Computed values

| Formula | System | Theory | Remark | Ground-state partial charge on Ru from Bader analysis [e] | Ru Bader charge (core-hole state, incl. hole charge) [e] |
|---|---|---|---|---|---|
| Ru(0001) (clean surface) | surface Ru atom (bonded to H and 9 Ru; level with the adsorbate-free surface's top heavy atom; one of 2 alike) beside reacted trisilylamine (split into H6NSi3 (on Ru) and 3 × H (on Ru)), surface coverage 0.99 nm⁻² | r2SCAN on r2SCAN+rVV10 geometries | other products may be lower | 0.04 | -0.25 |
| bare RuAl(110) | surface Ru atom (bonded to 6 Al and 4 Ru, and to O of the adsorbate; 0.1 Å above the adsorbate-free surface's top heavy atom; one of 2 alike) beside reacted N2O (split into N2 (on Ru) and O (on Al and Ru)), coverage 1.00 per nm² | r2SCAN on r2SCAN+rVV10 geometries | other products may be lower | -1.15 | -1.10 |